DFT results

At the RPBE-D3(0) on r2SCAN+rVV10 geometries level, one N2 molecule on free-standing graphene with a divacancy (remark: r2SCAN+rVV10 missed its lab check on the few such cases measured; bonds of the sheet break open; the gas bonds to the opening on its way, and may stay there; the molecule splits and forms again on the way; the molecule can also react with the sheet; partly strain, at r2SCAN+rVV10's lattice constant) shows a permeation TS energy (gas-phase reference) of 3.31 eV and a ΔE‡ for passage through the sheet from the physisorption well of 3.42 eV.